| Crystal | Space group | Theory | Result |
|---|---|---|---|
| Sr8PbZn15O24 | Pmm2 | HSE06 | calculated fundamental gap including spin–orbit effects 2.21 eV; calculated density 6.16 g/cm³; energy above the lowest-energy combination of other phases 93 meV per atom |
| FeGa7(BAs4O16)(AsO4)5 | P1 | r2SCAN+U | calculated fundamental gap including spin–orbit effects 3.42 eV |
| Rb12Sc3In11O26 | R3 | HSE06 | calculated fundamental gap including spin–orbit effects 2.77 eV |
| Mg7Be8GaS16 | P2 | r2SCANh | calculated fundamental gap including spin–orbit effects 1.75 eV; calculated density 2.36 g/cm³; energy above the lowest-energy combination of other phases 97 meV per atom |
| Tl2ReTc3O16 | I-4 | HSE06 | calculated fundamental gap including spin–orbit effects 1.00 eV |
| ordered ZnSe0.875S0.125 | F-43m | HSE06 | calculated fundamental gap including spin–orbit effects 2.34 eV |
| Y3Ta12NbO36 | P1 | r2SCANh | calculated fundamental gap including spin–orbit effects 1.72 eV; calculated density 8.08 g/cm³; energy above the lowest-energy combination of other phases 30 meV per atom |
| Ba12LaLu22AgO48 | Pm | HSE06 | calculated fundamental gap including spin–orbit effects 1.63 eV |
| TlBa6Lu2Ta3O18 | I4/m | HSEsol | calculated fundamental gap including spin–orbit effects 4.40 eV; calculated density 8.50 g/cm³; energy above the lowest-energy combination of other phases -1 meV per atom |
| K7Sc2In7O16 | R3m | HSE06 | calculated fundamental gap including spin–orbit effects 2.82 eV |
| Ge3Nb8SiTe16 | P-1 | HSE06 | calculated fundamental gap including spin–orbit effects 0.21 eV |
| Hg2Au11In11Se24 | P2 | HSEsol | calculated fundamental gap including spin–orbit effects 1.90 eV; calculated density 7.07 g/cm³; energy above the lowest-energy combination of other phases 21 meV per atom |